cubic yttria [No. 206], pair made of Al incorporated on the Y sublattice and Ge incorporated on the Y sublattice, S = 1/2 center of charge 0 and roughly C1 symmetry, on one Y site coordinated by 6 O at 2.28 Å on average and another by 6 O at 2.28 Å on average by DD-PBE0 on HSE06 geometries (remark: this charge is never the stable one) → net spin on all the Al atoms 0.00 electrons, net spin on all the Ge atoms 0.50 electrons, net spin on all the O atoms 0.47 electrons, net spin on all the Y atoms 0.03 electrons
a-Ga2O3, O atom (bonded to 3 Ga at 1.84 to 1.94 Å), melt-quench model no. 8, without defects by HSE06 on r²SCAN geometries (remark: such values missed their lab check; a learned potential made the glass) → quadrupole coupling C_Q of ¹⁷O 6.42 MHz
Mg substitution for Co at the Σ11 (113)[1-10] symmetric tilt GB in fluorite CoSi2, on the most open Co site of the GB, 1 solute/0.94 nm² by DFT-r2SCAN (remark: not checked against measurements) → segregation energy from its most stable form, off the lattice sites beside an empty Co site, in bulk CoSi2 (negative if bound) -1.57 eV
Hf [P63/mmc], dissolved Cd by DFT-r2SCAN (remark: this method missed its lab check on differences between solutes) → equilibrium activation energy of diffusion by vacancies, from its most stable site 3.47 eV
AlN(0001) with adsorbed H, neutral Sc atom on Al's site, three out of four top-layer atoms carry H, 1.00 nm² simulation cell by r²SCAN+rVV10 (remark: this method missed its lab check; includes a rearrangement of the surface) → segregation energy from the fifth atomic layer to the top atomic layer (a covered site) (negative if favourable) -1.18 eV, segregation energy from the fifth atomic layer to the top atomic layer (a threefold site) (negative if favourable) -1.17 eV, segregation energy from the fifth atomic layer to the third atomic layer (negative if favourable) 0.10 eV
MnCl2 in its bulk form [R-3m], etch reaction MnCl2(s) + 2 iPrOH(g) → Mn(OiPr)2(g) + 2 HCl(g) by r²SCAN+rVV10 → overall reaction energy per atom removed 3.99 eV
the aqueous oxidation of the Si-Si bond of SiH2(SiH3)-SiH3 (a cluster model of silicon) by HO2⁻, no further explicit waters, etchant at 1 mol/L, multistep oxidation by DLPNO-CCSD(T)/CBS//B3LYP-D4 plus ωB97M-V/SMD solvation (remark: this method missed its lab check; no saddle was found, so a constrained structure stands in for it; with so few waters the separated reactants lie too high, so the etchant seems too reactive) → Gibbs energy of the first transition state relative to the separated reactants (Si-O forms, 25 °C) 31.1 kJ/mol
gas-phase reaction MoH2Cp2 + Si(OCH3)(OSiH3)3 → MoH2(CH3O)Cp + Si(OSiH3)3(cyclo[CHCHCHCHCH]), second reactant: a molecular model of a methoxy group; surface modeled: silica by ωB97M-V//ωB97X-D3(BJ) (remark: not checked against measurements) → reaction enthalpy at 298 K 229.0 kJ/mol, Gibbs energy of reaction at 100 °C and 1 bar 224.4 kJ/mol, Gibbs energy of reaction at 200 °C and 1 bar 222.9 kJ/mol, Gibbs energy of reaction at 300 °C and 1 bar 221.3 kJ/mol, Gibbs energy of reaction at 400 °C and 1 bar 219.6 kJ/mol
Si3H8* → SiH3SiH2SiH2* + H* on a RuSi(110) slab (CsCl type, Ru/Si-terminated) with a preadsorbed F coverage of 12.3 nm⁻², simulation cell of 0.97 nm² in the surface plane by rev-vdW-DF2 (remark: this method missed its lab check on clean surfaces' barriers; the layer has a lower arrangement that the search missed; the surface itself rearranges; counts from the reactant's rearranged layer; may include a further rebuilding of the surface; the clean surface was searched harder than the layer) → energy of the transition state less that on the clean surface, both relative to the gas 2.21 eV
hexagonal lanthana [No. 164], pair made of Hf incorporated on the La sublattice and Y incorporated on the La sublattice, most stable geometry for each charge state by DFT-HSE06 (remark: the supercell may bias an open shell's anisotropy; a charge isn't stable at this strain; not checked against measurements) → change in formation energy at +2% biaxial strain in the (001) plane (charge 0) 251 meV
Ge(111)-H surface, reaction GeH3SiH3(g) + H* → GeH3* + SiH4(g) (exchange with a surface group; the molecule's Ge atom gives one of its own H atoms to the leaving group, and takes the surface's) at a surface Ge atom, 1.25 nm² slab cell by HSE06-D3(BJ)//r²SCAN+rVV10 (remark: not checked against measurements) → adsorption energy before reaction (negative if bound) -0.36 eV, reaction energy (from the separated reactants to the separated products) -0.53 eV, reaction energy (from the separated reactants to the adsorbed products, before desorption) -0.74 eV, desorption energy of the gaseous product 0.21 eV
gallium-doped Hf0.5Zr0.5O2 in the polar Pca2_1 phase, Ga on 12.5% of cation sites with compensating V_O on 3.12% of O sites, film orientation (001), -2% biaxial strain, single quasi-random Hf14Zr14Ga4O62 supercell, lowest unconstrained path located for switching 32 formula units by DFT-r2SCAN (remark: not checked against measurements; may be too low) → switching barrier 38.4 meV per formula unit